Calculated properties

According to DFT-r2SCAN, Cu11Zn13 [Pmm2] (no spin) has a ρ of 8.54 g/cm^3, a cohesive energy of the solid of 2.68 eV/atom and a DOS(E_F) of 0.26 per eV per atom.
According to r²SCAN+U, ZrTi2O5 [P21/c] has a ρ of 4.95 g/cm^3 and an energy relative to competing phases of 23 meV atom⁻¹.
According to DFT-r2SCAN, Y5C [C2/m] has a ρ of 4.32 g/cm^3, an energy relative to competing phases of 46 meV atom⁻¹, a cohesive energy of the solid of 4.87 eV/atom and a DOS(E_F) of 0.39 per eV per atom.
At the DFT-r2SCAN level, Ti3Nb2Sb [P321] shows a ρ of 7.00 g/cm^3, an energy relative to competing phases of 4 meV atom⁻¹, a cohesive energy of the solid of 5.20 eV/atom and a DOS(E_F) of 1.00 per eV per atom.
At the DFT-r2SCAN level, MoGaB [P-6m2] shows a ρ of 7.63 g/cm^3, a cohesive energy of the solid of 5.22 eV/atom and a DOS(E_F) of 0.379 per eV per atom.
According to DFT-r2SCAN, BaCoGaN2 [P21/c] has a ρ of 6.25 g/cm^3, an energy relative to competing phases of 482 meV atom⁻¹ and a cohesive energy of the solid of 3.95 eV/atom.
At the r²SCAN+U level, Zn2TiO3 [P-6m2] shows a ρ of 4.99 g/cm^3 and a DOS(E_F) of 0.293 per eV per atom.
According to r²SCAN+rVV10, CrBi3As [P21] has a ρ of 8.92 g/cm^3, an energy relative to competing phases of 84 meV atom⁻¹, a cohesive energy of the solid of 2.97 eV/atom and a DOS(E_F) of 0.28 per eV per atom.
According to HSEsol, Li3In3Sn5 [P-43m] has a ρ of 5.51 g/cm^3 and an energy relative to competing phases of 12 meV atom⁻¹.
At the DFT-r2SCAN level, AuAlWO6 [P222] shows a ρ of 8.33 g/cm^3, an energy relative to competing phases of 68 meV atom⁻¹ and a cohesive energy of the solid of 5.48 eV/atom.
At the DFT-r2SCAN level, YScPa2O8 [P4/mmm] shows a ρ of 8.10 g/cm^3, an energy relative to competing phases of 19 meV atom⁻¹ and a cohesive energy of the solid of 7.58 eV/atom.
According to r²SCAN+rVV10, MoPt3P5 [Pca21] has a ρ of 9.96 g/cm^3, an energy relative to competing phases of 98 meV atom⁻¹, a cohesive energy of the solid of 5.31 eV/atom and a DOS(E_F) of 0.19 per eV per atom.